Computed values

[DFT (r2SCAN)] ZB InP, H-Mg pair (H(i)–Mg(In)), charge 0, C3v symmetry, atom: the defect's H, with 1 P and 1 Mg as neighbours (remark: the cell may be too small): single-atom spring constant k_max along the stiffest direction with all other atoms clamped = 22.0 eV/Å², second-largest eigenvalue of the single-atom Hessian (all other atoms frozen) = 0.47 eV/Å², self-force constant along the softest principal axis with the rest of the lattice frozen = 0.45 eV/Å², harmonic zero-point energy difference (H minus D) = 56 meV
[DFT (r2SCAN)] scandium at the Σ13 (431)[-111] symmetric tilt boundary of body-centered cubic Mo, substituting for Mo 1.7 Å from the boundary plane, one solute atom per 1.01 nm² (remark: this method missed its lab check): ΔE_seg (bulk Mo substitutional reference, negative = exothermic segregation) = 0.01 eV
[hybrid DFT (HSE06)] polar orthorhombic (Pca21) Hf0.5Zr0.5O2 with Y on 12.5% of the cation sites and Mo on 6.25% of the cation sites, stress-free, one quasi-random Hf13Zr13Y4Mo2O64 cell (remark: not checked against measurements): unit-cell parameter a = 5.308 angstrom, b-axis lattice constant = 5.081 angstrom, cell parameter c = 5.103 angstrom
[DD-PBE0 on HSE06 geometries] 4H-SiC (P63mc), B on C's site next to Cl on C's site, 4H polytype, charge -1, spin 1/2, on the hexagonal site of C and the quasi-cubic site of C, about C1 symmetry, nucleus: Si with 4 C at 1.88 to 1.90 Å and 1 Si at 2.65 Å, 2.65 Å from the atom with the most spin: integrated spin magnetization in the atom's Voronoi volume = 0.057 electrons
[B3LYP-D4/C-PCM] NH3-mediated Si–Ge bond hydrolysis in Si(OH)3–GeH3 (SiGe cluster model) in water, 3 further explicit waters, etchant at 1 mol/L, associative path (remark: this method missed its lab check; ωB97M-V's barriers for Ge and SiGe are far above those from measured etch rates): ΔG(lower → upper point) at T = 25 °C using the barrier-determining pair from ωB97M-V = 64.0 kJ mol⁻¹
[DFT (PBEsol)] hydroxylated (-111) surface of monoclinic HfO2 with 2.3 terminal OH/nm² and 2.3 bridging OH/nm², band of the Hf-O stretch of OH bonded to two Hf (mixed with the bend of OH bonded to two Hf; one mode per cell) at the reacting site after the step (O)2HfCl2* + H2O → (O)2HfCl(OH)* + HCl (earlier: HfCl4 binds at O-H and loses Cl as HCl, then the grafted group loses Cl as HCl to another O-H), 1.3 nm² cell (remark: not checked against measurements; the product may have lower forms): per-cell infrared absorption intensity for light polarized normal to the surface = 13 km/mol
[harmonic transition-state theory on optB88-vdW//rev-vdW-DF2] reaction Ru(chd)(CO)3* → Ru(cyclo[CH2CHCHCHCHCH])(CO)3* + H* on Al-terminated RuAl(100) precovered with 22.3 Ru per nm², 1.61 nm² cell, chd: 1,3-cyclohexadiene (remark: the same calculation in rev-vdW-DF2 missed its lab check on clean surfaces' barriers; the surface itself rearranges; the layer rearranges into a higher form than its reference, and a lower one may exist; an adsorbate's ring lies on the surface, and has nearly left its metal; it may split as it lands; the program warned about an electronic state; the search may have missed a lower arrangement of the layer; may be too fast, as any rise to the separated fragments isn't counted; further bonds break past the saddle): base-10 logarithm of the forward reaction rate constant in s⁻¹ at 200 °C = 10.3, base-10 logarithm of the forward reaction rate constant in s⁻¹ at 300 °C = 10.7, base-10 logarithm of the forward reaction rate constant in s⁻¹ at 400 °C = 11.0
[LDA + Landauer transport] Co at the Σ3 (112)[1-10] symmetric tilt grain boundary in fcc Rh, substituting for Rh, 5.65 solute atoms per nm² (remark: the same calculation in r2SCAN missed its lab check on pure metals' clean boundaries; the functionals differ widely on the added resistance; what a magnetic solute adds depends strongly on the functional; may not be converged): RA_doped − RA_clean = 0.018 fΩ m², resistance–area product (RA) = 0.402 fΩ m², electron reflection coefficient R (mean) = 48.1 %, areal Landauer conductance = 1.195 ×10¹⁵ S/m²
[DFT (r2SCAN)] amorphous indium gallium oxide with an atomic In:Ga ratio of 1:5, Ga atom (bonded to 4 O; 3.95 Å from the defect) at an O vacancy (charge 0; the missing O was bonded to 1 In and 2 Ga; nearest metals In at 1.8 Å, Ga at 1.8 Å, Ga at 3.0 Å, Ga at 3.1 Å and Ga at 3.5 Å) (remark: such values missed their lab check; a learned potential made the glass): C_Q(⁷¹Ga) = 17.0 MHz, quadrupolar asymmetry parameter ηQ = 0.86
[DFT (r2SCAN)] amorphous 10:1:1 indium-gallium-zinc oxide, In atom (bonded to 4 O; to 5 O without the defect; 3.35 Å from the defect) at interstitial H (charge +1; as a hydroxyl; nearest metals In at 2.6 Å, In at 2.6 Å, Zn at 2.7 Å, In at 2.8 Å and In at 3.3 Å) (remark: such values missed their lab check, which had only other elements; a learned potential made the glass): ¹¹⁵In quadrupolar coupling constant C_Q = 242 MHz, quadrupolar asymmetry parameter ηQ = 0.88
[optB88-vdW//rev-vdW-DF2] reaction Ti(N(CH3)2)4* → Ti(N(CH3)2)3* + N(CH3)2* on Si/Ti-terminated C54-TiSi2(131) (axes a < b < c) (remark: the same calculation in rev-vdW-DF2 missed its lab check; no saddle, as the path falls straight to the products): top of the proposed energy profile, referenced to the adsorbed reactant = 0.03 eV, apparent activation energy along the proposed path, relative to the reactant in the gas phase = -2.87 eV
[CCSD(T)//ωB97X-D3(BJ)] the gas-phase dissociation HfCp(OMe) → HfCp + OCH3 (remark: not checked against measurements; spin-contaminated): bond dissociation energy (BDE) at 0 K = 5.24 eV
[PBEsol on HSE06 geometries] HfZrO4 (Pc, No. 7), La-La pair (La(Zr)–La(Hf)), polar orthorhombic phase, Hf and Zr in alternate (001) planes, charge -1, spin 1/2, about C1 symmetry, nucleus: Zr with 7 O at 2.03 to 2.26 Å, 2.26 Å from the atom with the most spin (remark: this charge is never the stable one; the defect's images may have set the spin's place; the isotropic part is numerically unsure by about 3 MHz; the isotropic part lacks core polarization): ⁹¹Zr isotropic hyperfine coupling constant = 3.55 MHz
[rev-vdW-DF2] solid CuGa2(C5H10O2)2(tBu)4 (C5H10O2 has SMILES CC(C)(C[O-])C[O-]), molecular crystal, space group P-1, 3 formula units per primitive cell, an ordered model of a disordered crystal: mean distance between bonded copper and oxygen atoms = 1.923 angstrom, mean distance between bonded gallium and oxygen atoms = 1.981 angstrom, mean distance between bonded gallium and carbon atoms = 2.005 angstrom, smallest intermolecular H–H separation = 2.20 angstrom, shortest C···H contact between neighbouring molecules = 2.78 angstrom, smallest intermolecular C–C separation = 3.57 angstrom
[rev-vdW-DF2] Al(CH3)2Cl adsorbed on the CH3-precovered (6.6 nm⁻²), Al/Co-terminated CoAl(110) surface, 0.91 nm² cell (remark: this method missed its lab check on clean surfaces; the layer rearranges into a higher form than its reference, and a lower one may exist; an adsorbed state may be short-lived): adsorbate binding energy (negative = attractive) = -0.56 eV
[HSE06 at r2SCAN's lattice] bixbyite In2O3 (Ia-3, No. 206), interstitial O, charge -2, C3 symmetry: average distance between the defect O and its 4 neighbouring In atoms in a supercell of 80 lattice sites sampled at a single k-point = 2.149 angstrom